First-principles data

α-cristobalite SiO2(101) with 4.9 single silanols per nm², Hf atom (bonded to 4 O, and to 2 O of the surface) of intact adsorbed Hf(OMe)4, coverage 0.61 per nm² / HSE06 ΔSCF on r2SCAN+rVV10 geometries (remark: its lab check passed, but had no case like this; its calibration, in a metal, may not carry over; less sure for a transition metal in a compound) / Hf 4f7/2 binding energy (referenced to the vacuum level of the adsorbate-free surface, calibrated to one measured line): 21.73 eV
hydroxylated (-111) face of monoclinic-phase HfO2 bearing 2.3 terminal and 2.3 bridging OH groups per square nanometer, surface Hf atom (bonded to 6 O, and to Cl of the adsorbate; 1.6 Å below the adsorbate-free surface's top heavy atom) beside intact adsorbed MoO2Cl2, adsorbed at an areal density of 0.76/nm² / PBEsol ΔSCF on r2SCAN+rVV10 geometries (remark: its lab check passed, but had no case like this; its calibration, in a metal, may not carry over; less sure for a transition metal in a compound) / Hf 4f7/2 binding energy (referenced to the vacuum level of the adsorbate-free surface, calibrated to one measured line): 21.13 eV
Si0.5Ge0.5(100)-(2×1), with one H on each dimer atom, Hf atom (in C9H24HfN3; bonded to 3 N, and to Si of the surface) of the adsorbed product of the step Si-H* + Hf(NEtMe)4 → Si-Hf(NEtMe)3* + HNEtMe, coverage 0.82 per nm² / PBEsol ΔSCF on r2SCAN+rVV10 geometries (remark: its lab check passed, but had no case like this; one random arrangement of the alloy; its calibration, in a metal, may not carry over; the product may have lower forms; less sure for a transition metal in a compound) / Hf 4f7/2 binding energy (referenced to the vacuum level of the adsorbate-free surface, calibrated to one measured line): 19.75 eV